Simulation summary

crystal	system	functional	remark	result
(111)-oriented TiN with one NH on every N site of the next growth layer	N atom (in C6H18N3Ti; bonded to 2 H and Ti) of the adsorbed product of the step N-Ti(NEtMe)3* + NH3 → N-Ti(NH2)(NEtMe)2* + HNEtMe (earlier: Ti(NEtMe)4 binds at N-H and loses NEtMe as HNEtMe), adsorbed at a surface density of 1.08 × 10¹⁴ per cm²	r²SCAN ΔSCF on r²SCAN+rVV10 geometries	its lab check passed, but had no case like this; an idealized termination; the product may have lower forms; the hole is probably overscreened in this small cell	binding energy of the N 1s photoemission line (zero at the Fermi level, calibrated using one measured line) 397.65 eV; N 1s binding energy shift relative to the substrate peak 0.43 eV; final-state contribution to the N 1s core-level shift relative to the substrate peak 1.52 eV
aminated monoclinic HfO2(001), with 3.8 bridging NH2 and 3.8 bridging OH per nm²	surface N atom (bonded to 2 H, and to C of the adsorbate; 2.0 Å above the adsorbate-free surface's top heavy atom) beside reacted CO2 (turned into CH2NO2 (with NH2 from the slab, on Hf)), coverage 0.95 per nm²	r²SCAN ΔSCF on r²SCAN+rVV10 geometries	its lab check passed, but had no case like this; the surface is metastable, as it has a lower form; other products may be lower	N 1s BE (vs. E_vac of the adsorbate-free surface, one-point calibration to experiment) 405.14 eV